Computed values

As1 I2 Rb1 Sr2 (space group P-3m1) / the RPA on the rivals' mixture (on r2SCAN's orbitals) / RPA energy relative to competing phases 10 meV/atom